{"formula": "PtFe6Ni7", "sg": "P4/mmm, tetragonal", "case": "at 3 GPa", "xc": "BEEF-vdW", "remark": "doubtful: the average over energy may be far from the value at the Fermi level itself, and can even change the other way", "DOS near EF (about ±0.4 eV) [states/eV per atom]": 0.857}
{"formula": "La2Rh4Si4ON", "sg": "P4/mmm", "xc": "MS1", "calculated bandgap energy [eV]": 0.00}
{"formula": "Al3In2As2Sb3", "sg": "Cm, monoclinic", "xc": "PBEsol", "hole effective mass (harmonic mean over directions) [m_0]": 0.105}
{"formula": "NaCl-type caesium fluoride", "xc": "PBEsol", "effective mass of electrons [m_0]": 0.40}
{"formula": "Rb2GeClBr5", "sg": "I4mm, tetragonal", "case": "+2.4% biaxial strain in the (001) plane, other dimensions held", "xc": "r2SCAN", "remark": "doubtful", "hole effective mass (harmonic mean over directions) [m_0]": 1.354}
{"formula": "Sc2FeGe4Sn2", "sg": "I4/mmm, tetragonal", "xc": "r2SCAN", "DOS near EF (about ±0.2 eV) [states/eV per atom]": 0.309}
{"formula": "LaLuAl2O6", "sg": "P-3m1", "xc": "MACE-MPA-0 (machine-learned potential)", "shear modulus (VRH average) [GPa]": 60.21, "Hill-averaged Young's modulus [GPa]": 159.4, "C11 [GPa]": 182.2, "C12 [GPa]": 113.5, "C13 [GPa]": 136.3, "C33 [GPa]": 257.2}
{"formula": "Pd9AgBi2", "sg": "P4/mmm, tetragonal", "case": "at 4 GPa", "xc": "r2SCAN", "volume per atom [Å^3/atom]": 16.2}
{"formula": "C6H6N2O2Te", "sg": "P-1, triclinic", "case": "at 1 GPa", "xc": "PET-OMat-S+D3(BJ) (machine-learned potential)", "volume per atom [Å^3/atom]": 10.4}
{"formula": "C8H4F2O2", "sg": "C2/c, monoclinic", "xc": "SevenNet-0+D3(BJ) (machine-learned potential)", "remark": "doubtful: it relaxed to a cell whose proportions differ from the given one's by over 8%", "E_form [eV/atom]": -0.32}
{"formula": "MoWO6", "sg": "P4mm, tetragonal", "xc": "TPSS", "remark": "doubtful: the gap is so narrow that the bands may be inverted", "effective mass of electrons [m_0]": 0.23}
{"formula": "C7Si", "sg": "P-4m2, tetragonal", "xc": "PBEsol", "volume per atom [Å^3/atom]": 6.7}
{"formula": "TiWCo5CuAl4", "sg": "Pmmm, orthorhombic", "xc": "MACE-MPA-0 (machine-learned potential)", "frequency of the lowest Γ-point optical mode (negative values denote imaginary frequencies) [cm^-1]": -33.95}
{"formula": "Mn5In2Al", "sg": "I4/mmm, tetragonal", "xc": "PBEsol", "DOS near EF (about ±0.2 eV) [states/eV per atom]": 0.809, "degree of spin polarisation around EF [%]": -4.99, "shear modulus (VRH average) [GPa]": 68.54, "Hill-averaged Young's modulus [GPa]": 177.1, "C11 [GPa]": 219.4, "C12 [GPa]": 112.2}
{"formula": "Tl2TeCl4Br2", "sg": "I4/mmm", "xc": "HSE06", "crystal density [g/cm3]": 4.839, "mean nearest-neighbour (NN) spacing [Å]": 2.818, "cell length a [Å]": 7.330, "lattice parameter c [Å]": 10.70, "average of the 12 shortest interatomic distances from the Tl site [Å]": 3.706}
{"formula": "15R-zinc(II) sulfide", "case": "+1.5% uniaxial strain along [0001]", "xc": "HSE06", "calculated direct band gap [eV]": 3.257, "hole effective mass (harmonic mean over directions) [m_0]": 0.478, "E(ε) − E(0) [meV atom⁻¹]": 1.515, "uniaxial stress (+ tensile, − compressive) [GPa]": 1.646, "measured": "unstrained ZnS (phase not stated): hole mass 0.58 m_e; unstrained ZnS (zinc blende, F-43m): band gap 3.68 eV (direct, bulk)"}
{"formula": "Ca2Ta2O7", "sg": "Fd-3m", "case": "+1% uniaxial strain along [110], other dimensions held", "xc": "HSE06", "calculated direct band gap [eV]": 3.753, "E(ε) − E(0) [meV atom⁻¹]": 1.073, "uniaxial stress (+ tensile, − compressive) [GPa]": 3.071}
{"formula": "K4NiPtSe4", "sg": "Cm", "xc": "PBEsol", "crystal density [g/cm3]": 4.531, "mean nearest-neighbour (NN) spacing [Å]": 2.751, "cell length a [Å]": 11.91, "lattice parameter b [Å]": 3.669, "lattice parameter c [Å]": 12.18, "interaxial angle β in the conventional cell [°]": 90.40}
{"formula": "BaBi2HfO6", "sg": "R3", "case": "+1.5% shear strain between [0001] and [1-100]", "xc": "HSE06", "remark": "doubtful", "hole effective mass (harmonic mean over directions) [m_0]": 1.940}
{"formula": "C12H9NOS2", "sg": "P21/c", "case": "at 2 GPa", "xc": "LDA", "remark": "doubtful: the cell isn't fully relaxed", "calculated direct band gap [eV]": 2.315}
{"formula": "Ti4CrN4", "sg": "I4/m, tetragonal", "xc": "r2SCAN", "Debye temperature ΘD from the average sound velocity [K]": 807.6}
{"formula": "Pb3AsO4F3", "sg": "P1, triclinic", "xc": "vdW-DF-C09", "remark": "doubtful: it includes the strain energy of another functional's geometry", "E_form [eV/atom]": -1.73}
{"formula": "copper aluminium diselenide", "sg": "R3m, rhombohedral", "xc": "PBEsol", "E_form [eV/atom]": -0.52}
{"formula": "palladium monoselenide", "sg": "P63/mmc, hexagonal", "xc": "MACE-MPA-0 (machine-learned potential)", "C44 [GPa]": 5.94, "Voigt-Reuss-Hill Poisson ratio ν_VRH": 0.468, "longitudinal acoustic velocity (polycrystalline average) [km s⁻¹]": 3.903, "speed of sound (shear waves, polycrystal) [km s⁻¹]": 0.958, "Debye temperature ΘD from the average sound velocity [K]": 121.7}